Within PBEsol, vacancy-compensated Gd-doped Pca2₁ Hf0.5Zr0.5O2, Gd on 12.5% of cation sites and vacancies on 3.12% of O sites (film orientation (111), biaxial strain +2%, alloy model: one Hf14Zr14Gd4O62 SQS, domain state: single, tensor axes: 1 = long axis, 3 = P direction from the fluorite reference) (remark: not checked against measurements; the polar phase is strongly distorted) is found to have an elastic constant C44 of 61 GPa, an elastic constant C55 of 44 GPa and an elastic constant C66 of 57 GPa. Within r2SCAN, Pca2₁ ZrO2 with Y on 12.5% and Mo on 6.25% of the cation sites (mechanically free, single Zr26Y4Mo2O64 SQS, monodomain, long axis as 1, polarization as 3, sign of P taken from the fluorite reference) (remark: not checked against measurements) is found to have an elastic constant C44 of 75 GPa, an elastic constant C55 of 60 GPa and an elastic constant C66 of 97 GPa. La–Ce co-doped polar o-phase Hf0.5Zr0.5O2 (Pca2_1) with La on 6.25% and Ce on 3.12% of cation sites, compensated by vacancies on 1.56% of O sites (mechanically free, single Zr15Hf14La2CeO63 SQS, monodomain, long axis as 1, polarization as 3, sign of P taken from the fluorite reference) was studied in r2SCAN (remark: not checked against measurements), where its elastic constant C44 equals 82 GPa, its elastic constant C55 equals 70 GPa and its elastic constant C66 equals 105 GPa. polar orthorhombic (Pca21) HfO2 with uncompensated vacancies on 3.12% of the O sites ((111) film at +2% biaxial strain, Hf32O62 cell, single domain, axis 1 the long one and 3 along the polarization as counted from fluorite) was studied in r2SCAN (remark: not checked against measurements), where its elastic constant C44 equals 89 GPa, its elastic constant C55 equals 70 GPa and its elastic constant C66 equals 117 GPa.